Q: What does r2SCAN meta-GGA give for ordered ZnSb₀.₅As₀.₅ (space group Pca2₁)?
A: The bulk modulus is 63 GPa.

Task: estimate the r2SCAN+U result for CaCrO4 (space group I41/amd).
Answer: bulk modulus 80 GPa
In experiments on CaCrO4 (I41/amd), the bulk modulus is 103.7 GPa.